{"compound": "Ge4Se3S", "space_group": "P-1", "system": "Ru on Ge's site, an ordered alloy, on the 2i site with 1 S + 2 Se neighbours at a mean 2.53 Å", "method": "r2SCAN+rVV10", "QTAIM charge of the Ru atom with the defect in the 0 charge state [e]": 0.32, "QTAIM charge of the Ru atom with the defect in the -1 charge state [e]": 0.21}
{"compound": "MgZn7Se8", "space_group": "F-43m", "system": "Ru_Mg, atomically ordered alloy", "method": "DFT-r2SCAN", "remark": "this charge state isn't settled", "QTAIM charge of the Ru atom with the defect in the 0 charge state [e]": 0.63}